Pt7In in Fm-3m, on the lattice of Hg7In by DFT (LDA) => density of states within about 0.2 eV of the Fermi level 2.572 states/eV per atom
orthorhombic ordered MnSe<sub>0.5</sub>Te<sub>0.5</sub> in Pmmn, (001)-plane biaxial strain: +2% by DFT (r2SCAN) (remark: not the ground state) => density of states within about 0.2 eV of the Fermi level 0.110 states/eV per atom, spin polarisation near the Fermi level 61.73 %, largest spin moment on one atom 4.520 μB, energy relative to the unstrained cell 6.088 meV/atom, mean in-plane stress, positive in tension 2.169 GPa
tetragonal Rh<sub>4</sub>Ir<sub>2</sub>In<sub>2</sub>BC in I4/mmm by DFT (r2SCAN) => density of states within about 0.2 eV of the Fermi level 0.505 states/eV per atom
CdHgZnTe3 in I4mm, at 1 GPa by AM05 => density of states within about 0.2 eV of the Fermi level 0.462 states/eV per atom
La2InSi2 in C2/m, on the lattice of La2CdSi2 by vdW-DF-cx => density of states within about 0.2 eV of the Fermi level 0.474 states/eV per atom
Mg6Pd2AlGa in Pmm2, -0.5% uniaxial strain along [010] by DFT (r2SCAN) => density of states within about 0.2 eV of the Fermi level 0.347 states/eV per atom, uniaxial stress, positive in tension -0.338 GPa
LaSn in Pm-3m by BEEF-vdW => density of states within about 0.2 eV of the Fermi level 1.490 states/eV per atom, mean Fermi velocity 3.515 10⁵ m/s
VS2 in P42/mnm by DFT (r2SCAN) => density of states within about 0.2 eV of the Fermi level 0.808 states/eV per atom
tetragonal CdAu<sub>5</sub>Zn<sub>2</sub> in I4/mmm by OFR2 => density of states within about 0.2 eV of the Fermi level 0.306 states/eV per atom
NiCu6 in C2/m, +1.5% uniaxial strain along [010] by vdW-DF3-opt2 => density of states within about 0.2 eV of the Fermi level 0.421 states/eV per atom
trigonal PtSnMoTe<sub>6</sub> in P3m1 by DFT (LDA) => density of states within about 0.2 eV of the Fermi level 0.630 states/eV per atom
Mo2RhCo in P4/mmm by DFT (r2SCAN) => density of states within about 0.2 eV of the Fermi level 0.608 states/eV per atom, mean Fermi velocity 5.568 10⁵ m/s, shear modulus (Hill average) 141.6 GPa, Young's modulus (Hill average) 364.1 GPa, elastic constant C11 555.5 GPa, elastic constant C12 106.3 GPa
monoclinic Ni<sub>3</sub>AgSn<sub>3</sub> in Cm, at the lattice parameters of Ni<sub>3</sub>CuSn<sub>3</sub> by DFT-PBEsol => density of states within about 0.2 eV of the Fermi level 0.506 states/eV per atom
tetragonal Ti<sub>3</sub>HfCN<sub>3</sub> in P4/mmm, +4.5% [110] uniaxial strain by OFR2 => density of states within about 0.2 eV of the Fermi level 0.401 states/eV per atom
Ti3Ru in Fm-3m, at 2.5 GPa by SCAN => density of states within about 0.2 eV of the Fermi level 0.751 states/eV per atom, mean Fermi velocity 4.072 10⁵ m/s, spin polarisation near the Fermi level -8.59 %, largest spin moment on one atom 1.372 μB
orthorhombic HfTa<sub>4</sub>Mo in Amm2 by DFT (LDA) => density of states within about 0.2 eV of the Fermi level 1.334 states/eV per atom